First-principles data

HISS predicts that tetragonal ordered Hf0.5Zr0.5MoGe in I4mm, No. 107 (remark: without LO-TO splitting) has a highest zone-center phonon frequency of 282 cm⁻¹.
r2SCAN+D3(BJ) gives monoclinic BaBi2O4 in C2/m, No. 12 (under 1.5 GPa pressure) (remark: without LO-TO splitting) a highest zone-center phonon frequency of 665 cm⁻¹.
SevenNet-0 (machine-learned potential) gives trigonal Ba3SrNb2O9 in P-3m1, No. 164 (-4.5% isotropic strain within the (10-10) plane) (remark: without LO-TO splitting) a highest zone-center phonon frequency of 821 cm⁻¹.
PBEsol predicts that chalcopyrite ZnSnN2 in I-42d (-0.5% biaxial strain in the (001) plane) (remark: without LO-TO splitting) has a highest zone-center phonon frequency of 644 cm⁻¹.